At the HSE12s level, Al3Cu6Eu2Ba (#12) ((010) biaxial strain, ε∥ = +3.6%, ε⊥ = 0) shows a computed electronic band gap of 0.00 eV.

At the optPBE-vdW level, V2MgO4 (#63) (remark: not the ground state) shows a net spin moment of 0.46 μ_B/atom.

According to r²SCAN, Ga5P2AsSb2 (R3m) has a mean atomic volume of 24.1 A^3/atom.

At the vdW-DF level, Cs3NbO4 (Imm2) (-0.75% biaxial strain in the (001) plane) shows a mean atomic volume of 27.3 A^3/atom.

At the PET-OMat-S (machine-learned potential) level, 2H-AlCuO2 (#194) (uniaxial ε_[11-20] = +2.4%, ε⊥ = 0) shows a strain energy of 4.750 meV per atom and an applied uniaxial stress (σ > 0 for tension) of 6.042 GPa.

According to r²SCAN, ZnNiPt2 (#139) (spins antiparallel between neighbouring (110) planes) has a ρ_calc of 15.63 g cm⁻³ and an average nearest-neighbor distance of 2.645 angstrom.

At the r²SCAN level, Ir2PuSi2 (#129) (uniaxial ε_[110] = +2.25%, ε⊥ = 0) (remark: not the ground state) shows a near-Fermi-level density of states (DOS, window half-width ≈ 0.2 eV) of 0.748 states/eV per atom, an electron spin polarization in an energy window around EF of 34.86 %, a largest local spin magnetic moment μ_spin of 4.860 μ_B, a strain energy of 7.231 meV per atom and an applied uniaxial stress (σ > 0 for tension) of 5.797 GPa.

At the PET-OMat-S (machine-learned potential) level, Sn6AgNi (#147) shows an ω_max(Γ) of the simulation cell of 204.7 cm-1 and a relative energy vs. R-3 ordering of 24.78 meV per atom.

According to v2-sregTM, Ga3Mn2 (#164) ((0001) biaxial strain, ε∥ = -3.6%, ε⊥ = 0) has a near-Fermi-level density of states (DOS, window half-width ≈ 0.2 eV) of 0.613 states/eV per atom, an electron spin polarization in an energy window around EF of 27.78 % and a largest local spin magnetic moment μ_spin of 1.730 μ_B.

According to HSE06, La2NiZrO6 (R-3) (remark: not the ground state) has a mean atomic volume of 13.0 A^3/atom.

At the PET-OMat-S (machine-learned potential) level, Ga2NiHf6 (#189) shows a mean atomic volume of 19.4 A^3/atom.

According to PBEsol, Zn4MgS4Te (#44) has an enthalpy of formation of -0.79 eV atom⁻¹.

According to r²SCAN, AlZr3O (#63) ((001)-plane biaxial strain: +1.5%) has a longest Al–X distance (X = first-shell neighbor) of 2.927 angstrom and an εzz (z normal to the (001) plane) of -1.135 %.

At the WC level, TaSrNO2 (#99) shows a CBM effective mass of 0.47 m₀.

According to PBEsol, FeZrS2 (#51) (remark: not the ground state) has a computed electronic band gap of 0.00 eV.

At the PBEsol level, NbTaInC (P-3m1) (remark: without LO-TO splitting) shows a highest Γ-point phonon frequency of 676 cm-1.